vdW-DF2 run on H2 adsorbed on bare θ-TaN(0001), ending in Ta, coverage 1.12 per nm², reacted: split into 2 × H (on Ta), 1 H-H bond opened (remark: the surface is metastable, as it has a lower form) finished: shortest adsorbate–surface H–Ta distance = 2.03 Å